| Compound | Symmetry | Theory | Remark | Mixing enthalpy with respect to Immm Sc2ZrPt3 and Immm Sc2ZrPd3 [meV per atom] |
|---|---|---|---|---|
| monoclinic Pd1 Pt2 Sc2 Zr1 | C2/c | WC | doubtful: it includes the strain energy of another functional's geometry | -1.573 |